Computed values

Calculations on Co₂IrTiSi₄ (space group Pm) with SCAN yield a density of states within about 0.2 eV of the Fermi level of 0.656 states/eV per atom.

With DFT-LDA, we obtain for rhombohedral Bi (space group R-3m) a density of states within about 0.2 eV of the Fermi level of 0.082 states/eV per atom.